r²SCAN+rVV10//rev-vdW-DF2 run on the reaction Ru(CH2CHCHCH2)(CO)3* + O* → Ru(CH2CHCHCH2)(CO)2* + CO2* on Ru(0001) precovered with 10.1 O per nm², 1.59 nm² cell (remark: the same calculation in rev-vdW-DF2 missed its lab check on clean surfaces' barriers; a ligand is bound by another atom than usual; the barrier may be too high, as the path starts above the reactants' lowest state; the barrier may be too low, as DFT didn't follow the whole path; a lower path may have been missed) finished: barrier height from the separately adsorbed reactants = 2.33 eV
r²SCAN+rVV10//rev-vdW-DF2 run on reaction Ti(N(CH3)2)2Cl2* + H* → Ti(N(CH3)2)2Cl* + HCl* on Si/Ti-terminated Ti5Si3(0001) (remark: the same calculation in rev-vdW-DF2 missed its lab check; run without spin, with rev-vdW-DF2's change with spin added; the program warned about an electronic state; the path's real top is probably higher; probably too high; only an estimate, as no saddle converged) finished: barrier height from the separately adsorbed reactants = 3.11 eV